HSE06 gives interstitial O near the amorphous-SiO2-on-amorphous-InGaZnO4 interface (model 2) (6.3 Å into the amorphous InGaZnO4 from interface 2, bonded to 1 Ga + 1 In + 1 Zn at charge +2, bonded to 1 Ga + 1 In + 1 Zn at charge -2) (remark: one site in one model; the defect moves or rebonds away from this site; its depth differs with its charge; this method missed its lab check) a Fermi contact coupling of 17O at the atom carrying the most spin, charge state -1 of -41.6 MHz. HSE06 predicts that interstitial O near the a-HfO2/a-Al2O3 interface (5.5 Å deep in the a-Al2O3 layer measured from interface 1, with bonds to 1 Al and 1 O when charged +1, and to 3 Al when charged -2) (remark: one site in one model; this method missed its lab check) has a Fermi contact coupling of 17O at the atom carrying the most spin, charge state -1 of -43.9 MHz.